ordered ZrSe1.5S1.5, 2D form, in-plane strain: -1%, biaxial / DFT (LDA) (remark: doubtful: the gap is so narrow that the bands may be crossed or inverted) / calculated band-gap energy: 0.1 eV